Simulation summary

Formula & Symmetry & Case & Functional & Remark & Result \\
\hline
isolated Rh adatom on a 1T-HfS$_2$ monolayer & - & - & r2SCAN+rVV10 & this method missed its lab check on barriers & adatom migration barrier for hopping in the most favorable direction 0.839 eV \\
Pt & Fm-3m & S trapped at a vacancy, S next to 8 Pt & PBEsol on rescaled r2SCAN geometries & not checked against measurements; run without spin, though r2SCAN would give the crystal moments; the small cell strains the interstitial, raising its energy & binding energy of interstitial sulfur to the vacancy excluding ZPE (positive for attraction) 2.50 eV; energy released when the vacancy captures an interstitial S atom (positive if exothermic, with r²SCAN zero-point correction) 2.53 eV \\
second transition state in the aqueous cleavage of the Si-O bond of Si(CH2CH2CF3)(OH)2-OSiH3 (a cluster model of a low-k film or a silane's monolayer) by acid hydrolysis with H3O⁺ & - & 3 further explicit waters, etchant at 1 mol/L, associative path; at this point: Si-O breaks and H transfer & B3LYP-D4/C-PCM & - & Si–O_LG distance (LG: leaving group) 2.065 Å; modulus of the imaginary frequency ω$_i$ 510 1/cm \\
the gas-phase insertion TiI4 + GeH2 → Ti(GeH2I)I3 & - & - & transition-state theory with Eckart tunneling on r2SCAN-D4//ωB97X-D3(BJ) & the same calculation in ωB97M-V missed its lab check on rates; in ωB97M-V at 300 °C it's limited by collisions, so only an upper bound; overstated, as the saddle lies below the reactants; may be far slower at low pressure & log₁₀[k$_∞$(100 °C)/(cm³ molec⁻¹ s⁻¹)] -9.6; log₁₀[k$_∞$(200 °C)/(cm³ molec⁻¹ s⁻¹)] -9.5; log₁₀[k$_∞$(300 °C)/(cm³ molec⁻¹ s⁻¹)] -9.5; log₁₀[k$_∞$(400 °C)/(cm³ molec⁻¹ s⁻¹)] -9.4 \\